First-principles data

crystal; space group; case; theory; remark; result
Ga vacancy near the pseudomorphic Al0.25Ga0.75N/GaN(0001) interface; -; Al0.25Ga0.75N side, 1.6 Å from interface 1, adjacent GaN (0001) with Ga polarity, 4 N bonded site; HSE06; "one site in one model; one charge is only metastable; the defect moves or rebonds away from this site; this method missed its lab check"; "defect transition level above the valence band of GaN for charge +4 → +3, without lattice relaxation after the transition 0.71 eV; reorganization energy in the final charge state, q = +4 → +3 0.72 eV; ΔQ = (Σ mi ΔR_i²)^½ between charge states +4 and +3 1.9 amu^½ Å"
SiH2CH3 adsorbed on Si-terminated CoSi2(111) precovered with 1.3 iPr-amd per nm²; -; 1.49 nm² cell, iPr-amd: N,N'-diisopropylacetamidinate; rev-vdW-DF2; this method missed its lab check on clean surfaces; formation energy (gas-phase references: CH4, SiH4, H2) -0.41 eV
Al3O3N in the amorphous state; -; reaction Al-N + NH3 → Al-NH2 + H-N of one molecule with one Al-N bond, at one 1.88 Å bond picked for a low transition state and for a low product, with the attacked Al bonded to 4 O and 1 N, and the leaving N to 4 Al at angles of 89°, 109° and 110° to the bond; r2SCAN on r2SCAN+rVV10 geometries; "not checked against measurements; a learned potential made the glass; other bonds change too; the search is unsure in glasses with a metal"; pre-reactive complex energy relative to the separated reactants (free molecule and empty glass) 0.70 eV
rutile TiO2; -; Hg(Ti), N↑ − N↓ equivalent to 0 μB at q = +2 and 1 μB at q = +1; DD-r2SCAN; "one charge is never the lowest (negative U); depends on the cell's size; such barriers missed their lab check, and real ones can be far lower"; "classical barrier for electron capture at charge state +2 (configuration-coordinate diagram) 0.52 eV; Marcus electron-capture barrier, q = +2 0.64 eV"
Ta; Im-3m; He–vacancy complex, He at a site neighboring 14 Ta; r2SCAN; rough, from a coarse k-mesh; defect relaxation volume -3.5 Å^3
α-Al2O3; R-3c; Ca on Al's site next to N on O's site, charge +1, spin 1/2, about C1 symmetry, nucleus: Al with 4 O at 1.75 to 2.13 Å and 1 N at 1.88 Å, 1.88 Å from the atom with the most spin; DD-PBE0 on HSE06 geometries; "this charge is never the stable one; the isotropic part lacks core polarization"; "²⁷Al isotropic hyperfine coupling constant -6.88 MHz; b(²⁷Al) = (A∥ − A_iso)/2 2.39 MHz"
ferroelectric Pca2_1 ZrO2(111) film sandwiched between Ru(0001) electrodes under short-circuit conditions; -; 6 cation planes thick, hcp Ru strained to fit the film, abrupt single-domain model, polarization counted from cubic fluorite, with 1/2 F added for each outermost cation at its top interface, polarized away from the top interface; LDA on r2SCAN+rVV10 geometries; not checked against measurements; internal electric field along the film normal (positive along the polarization) 1.2 MV/cm
Mg,Mo-codoped polar orthorhombic HfO2 (Pca2₁) with 3.12% Mg and 3.12% Mo on the cation sites; -; no applied stress, one SQS realization with cell contents Hf30MgMoO64; r2SCAN; not checked against measurements; "B_VRH 199 GPa; G_VRH 110 GPa"